1. Ta4FeRh, (101) film, about 8 Å thick, with Ru for the outermost Fe: r²SCAN density of states within about 0.2 eV of the Fermi level 1.067 states/eV per atom
2. tetragonal intermetallic Sr5Mg4Zn (P4/mmm, No. 123), (101) slab, 8.0 Å film: HSE (remark: doubtful) density of states within about 0.2 eV of the Fermi level 1.029 states/eV per atom
3. PdTeSe (P21/m), (010) surface, 9.8 Å film: HSE12s density of states within about 0.2 eV of the Fermi level 0.222 states/eV per atom
4. orthorhombic yttrium iridium boride YIr2B2 (Fddd, No. 70), (010) slab, 9.2 Å film: mTASK density of states within about 0.2 eV of the Fermi level 0.320 states/eV per atom
5. monoclinic intermetallic TaW2Mo8 (C2/m, No. 12), (110) slab, 4.1 Å film: GGA-PBEsol density of states within about 0.2 eV of the Fermi level 0.972 states/eV per atom
6. tetragonal uranium iridium silicide UIr2Si2 (P4/nmm, No. 129), (100) slab, 8.1 Å film: r²SCAN (remark: not the ground state) density of states within about 0.2 eV of the Fermi level 0.756 states/eV per atom, spin polarisation near the Fermi level 32.30 %, largest spin moment on one atom 2.375 μB
7. rhombohedral intermetallic Nb4VSn2 (R-3m, No. 166): LDA density of states within about 0.2 eV of the Fermi level 0.767 states/eV per atom, spin polarisation near the Fermi level 31.79 %, largest spin moment on one atom 0.988 μB
8. trigonal tantalum molybdenum nitride TaMoN2 (P-3m1, No. 164), (10-10) slab, 12.4 Å film: mBEEF density of states within about 0.2 eV of the Fermi level 0.413 states/eV per atom